[DFT (r2SCAN)] hafnium silicate [I4₁/amd, #141], vacancy–H complex (v_O–Hᵢ), charge -1 (remark: such values missed their lab check, which had only other elements; the frozen core may make Hf's shifts 10 to 20% too large): initial-state Hf 4f binding-energy shift from the perfect crystal (one atom 1.8 Å from the defect's centre) = -0.61 eV, initial-state Hf 4f binding-energy shift from the perfect crystal (one atom 2.1 Å from the defect's centre) = -0.53 eV